Simulation summary

At the r²SCAN level, tetragonal MoIrZn (P4mm, tetragonal) shows a states at Fermi level with spin-orbit coupling of 0.38 per eV per atom.